Computed values

[rev-vdW-DF2] reaction Ru(tmm)(CO)3* → Ru(tmm)(CO)2* + CO* on Ru(10-15) precovered with 8.9 O per nm², 1.69 nm² cell, tmm: trimethylenemethane (remark: this method missed its lab check on clean surfaces' barriers; the layer rearranges into a higher form than its reference, and a lower one may exist; an adsorbed state may be short-lived; the layer has a lower arrangement that the search missed; the barrier may be far too high, as the path may not begin at the reactant's lowest pose; the search may have missed a lower arrangement of the layer): activation barrier from the adsorbed reactant = 0.50 eV
[r2SCAN+rVV10//rev-vdW-DF2] reaction Ni(CH2CHCH2)2* → Ni(CH2CHCH2)* + CH2CHCH2* on Ni-terminated δ-Ni2Si(100) (axes b < a < c) precovered with 2.9 N(CH3)2 per nm², lateral cell area: 1.05 nm² (remark: the same calculation in rev-vdW-DF2 missed its lab check on clean surfaces' barriers; the layer rearranges into a higher form than its reference, and a lower one may exist; an adsorbed state may be short-lived; DFT didn't follow the whole path): activation barrier from the adsorbed reactant = 0.27 eV
[r2SCAN+rVV10//rev-vdW-DF2] the reaction SiH3N(CH3)2* → N(CH3)2* + SiH3* on Si-terminated tetragonal WSi2(112) precovered with 18.5 W per nm², 1.24 nm² cell (remark: the same calculation in rev-vdW-DF2 missed its lab check on clean surfaces' barriers; a pose with a barely broken bond is lower; an adsorbed state may be short-lived; it may split as it lands; the barrier may be too high, as the path starts above the reactants' lowest state; the layer is metastable; further bonds break past the saddle): activation barrier from the adsorbed reactant = 1.08 eV
[RPBE//rev-vdW-DF2] PH₂* → PH* + H* on Rh(100) (remark: the saddle is mainly another motion than the bond's breaking): activation barrier from the adsorbed reactant = 0.05 eV